Calculated properties

| compound | symmetry | system | theory | remark | result |
|---|---|---|---|---|---|
| cobalt-doped ZrO₂, monoclinic P21/c polymorph, 3.12% cation-site substitution, 1.56% of O sites vacant as compensation | - | stress-free, one quasi-random Zr31CoO63 cell | r²SCAN+rVV10 | - | beta angle of the monoclinic unit cell 99.3 degrees; cell volume normalized per cation site 35.00 Å3; overall spin moment of the cell obtained from a parallel-spin initial guess 3 μB |
| reaction 7/6 [Al(N(CH3)2)3]2(g) + TiBr4(g) → TiAl(s) + 4/3 AlBr3(g) + 7/2 HN(CH3)2(g) + 7/2 CH3NCH2(g) | - | - | r²SCAN+rVV10//rev-vdW-DF2 | this method missed its lab check, putting depositions too far uphill | reaction energy from total electronic energies 8.81 eV; Gibbs free energy change at 200 °C for gaseous reactants and products each at 1 bar 3.35 eV; Gibbs free energy change at 300 °C for gaseous reactants and products each at 1 bar 2.31 eV; Gibbs free energy change at 400 °C for gaseous reactants and products each at 1 bar 1.27 eV |
| C | #227 | recoiling C atom, bonded to 4 C, 184-atom cell at 0 K, kicked about 3° off [-1-1-1], 69° from pointing at a bonded neighbour, on a line that passes 0.2 Å from the C atom 4.6 Å ahead, one trajectory after a recoil of 32.6 eV | RPBE on r²SCAN geometries | not checked against measurements; run without spin, though a magnetic state lies lower | E_stored (relaxed defect configuration) 17.81 eV |
| a-In–Ga–Zn–O with cation ratio In:Ga:Zn = 1:1:4 | - | Zn atom (bonded to 5 O; to 4 O without the defect; 3.64 Å from the defect) at an O vacancy (charge +2; the missing O was bonded to 1 In and 3 Zn; nearest metals In at 1.6 Å, Zn at 2.5 Å, Zn at 2.5 Å, Zn at 2.7 Å and Ga at 3.0 Å) | DFT-r2SCAN | such values missed their lab check; a learned potential made the glass; the sign means little, as η is near 1 | electric quadrupole interaction constant C_Q(⁶⁷Zn) 18.3 MHz; electric field gradient asymmetry parameter 0.96 |
| the gas-phase reaction Al(CH3CH2CH2CH2)(CH3)2 → Al(CH3)2 + CH3CH2CH2CH2 | - | - | RPBE//PBE0-D3(BJ) | not checked against measurements | reaction enthalpy at 298 K 267.6 kJ mol⁻¹ |
| *SiClI₂ → *SiClI + *I on t-WSi₂(112) (tetragonal phase, Si-terminated) | - | - | harmonic transition-state theory on optB88-vdW//rev-vdW-DF2 | the same calculation in rev-vdW-DF2 missed its lab check on barriers | log10 of the forward rate constant in s⁻¹ at 200 °C 11.1; log10 of the forward rate constant in s⁻¹ at 300 °C 11.3; log10 of the forward rate constant in s⁻¹ at 400 °C 11.5; log₁₀(k_−1/s⁻¹), reverse step, per site with θ = 1 for each reacting adsorbate, T = 300 °C 7.5 |
| an isolated pair of neutral Cu and Pt atoms | - | lowest electronic state found, head-on collision, by centre-of-mass energy | scalar-relativistic r²SCAN | not checked against measurements; lacks spin-orbit coupling, which matters here | minimum internuclear distance at a collision energy of 1 eV 1.760 Å; minimum internuclear distance at a collision energy of 3 eV 1.688 Å; minimum internuclear distance at a collision energy of 10 eV 1.540 Å; minimum internuclear distance at a collision energy of 30 eV 1.346 Å; minimum internuclear distance at a collision energy of 100 eV 1.100 Å |
| InN | P63mc | As on N's site at the inversion domain boundary of the type IDB* on (10-10), charge 0 | HSE06 on r²SCAN geometries | not checked against measurements | segregation energy at the site closest to the fault plane (negative = bound) 0.144 eV; minimum segregation energy among sites near the fault, negative if attractive -0.014 eV |
| tetragonal (P42/nmc) ZrO₂ doped with 6.25 at.% Ge (cation basis) | - | clamped to the polar phase's (001) plane at +3% biaxial strain, in its own lowest orientation, one quasi-random Zr30Ge2O64 cell | r²SCAN+rVV10 | not checked against measurements; the tetragonal cell is distorted, and is tetragonal only on average | mean optical dielectric constant 4.78 |
| hexagonal SiC (4H, P6₃mc) containing 3.8×10²⁰ B atoms/cm³ in place of 0.781% of the C atoms | - | periodic array of neutral dopants, site beside 4 Si (quasi-cubic), at the undoped r2SCAN lattice, site symmetry 3m | DFT-r2SCAN | not checked against measurements; another form is close in energy, and other methods may prefer it | mean Δa/a_0 (free cell) 0.061 %; relative c-axis expansion expected on cell optimization 0.096 %; in-plane lattice strain (⊥ c) on relaxing the cell 0.044 %; ratio of linear lattice strain to dopant concentration, ε/N 1.62 Å3; theoretical strain-induced band-gap shift (dopant lattice strain only) -0.003 eV |
| clean Cu(111) | - | reaction Hf(NMe2)4 → C8H23HfN4* + H* (by C-H scission; Hf(NMe2)4 = tetrakis(dimethylamido)hafnium) at a full inhibitor layer of pivalic acid (bound by tBuCOOH → C5H9O2* + ½ H2; 3.4 per nm²), 1.48 nm² cell | r²SCAN+rVV10 | the inhibitors move aside, over an unknown barrier | transition-state C–H distance (reacting atoms) 1.83 Å; transition-state H–Cu distance (reacting atoms) 1.81 Å; transition-state C–Cu distance (reacting atoms) 2.91 Å |
| indium gallium oxide (amorphous, 1 In per 1 Ga) | - | Ga atom (bonded to 4 O; to 5 O without the defect; 3.46 Å from the defect) at an O vacancy (charge 0; the missing O was bonded to 2 In and 1 Ga; nearest metals Ga at 1.5 Å, In at 1.7 Å, In at 2.7 Å, Ga at 3.1 Å and Ga at 3.2 Å) | DFT-r2SCAN | such values missed their lab check; a learned potential made the glass | ⁷¹Ga quadrupole coupling C_Q (eQV_zz/h) -16.5 MHz; electric field gradient asymmetry parameter 0.47 |
| Mn_Cu substitutional defect at the (101) symmetric [010]-tilt grain boundary in θ-CuAl₂ | - | one solute atom per 0.92 nm² | RPBE | not checked against measurements; a lower structure of the clean boundary exists | ΔE_seg for the lowest-energy segregation site, bulk CuAl₂ substitutional reference (negative = attractive) -0.08 eV |
| bare Ru(0001) | - | tricarbonyl(trimethylenemethane)ruthenium adsorbed on a full inhibitor layer of trichloro(propyl)silane (bound by Si(nPr)Cl3 → SiC3H7Cl* + 2 Cl*; 1.3 per nm²), 1.57 nm² cell, gas at 10 Pa | transition-state theory on rev-vdW-DF2//r²SCAN+rVV10 | not checked against measurements; the inhibitors move aside, over an unknown barrier; with estimated vibrations | base-10 logarithm of the equilibrium fractional coverage of the intact adsorbate at 250 °C, without reactions -3.3 |
| Ge in place of one Rh atom 0.2 Å below the Al/Rh-terminated RhAl(110) surface | - | - | r²SCAN+rVV10 on rescaled rev-vdW-DF2 geometries | the same calculation in rev-vdW-DF2 missed its lab check on pure metals | ΔE_sub (Ge from Ge(s), Rh to Rh(s)) 1.56 eV; seg. energy (ref. like site at depth 4.3 Å, negative favors this site) -2.42 eV |
| OH-terminated α-cristobalite SiO₂(101) bearing 4.9 single Si–OH groups per square nanometer | - | Ru atom (in C7H5O2Ru; bonded to 7 C, and to O of the surface) of the adsorbed product of the step O-H* + RuCpEt(CO)2 → O-Ru(C5H5)(CO)2* + C2H6, coverage 0.61 per nm² | r²SCAN ΔSCF on r²SCAN+rVV10 geometries | not checked against measurements; the product may have lower forms; less sure for a transition metal in a compound | core-level Ru 3d5/2 binding-energy shift (relative to Ru bonded to 8 C in gaseous RuCpEt(CO)2) 1.18 eV; initial-state part of the Ru 3d5/2 shift (relative to Ru bonded to 8 C in gaseous RuCpEt(CO)2) 1.77 eV; final-state (screening) part of the Ru 3d5/2 shift (relative to Ru bonded to 8 C in gaseous RuCpEt(CO)2) -0.59 eV |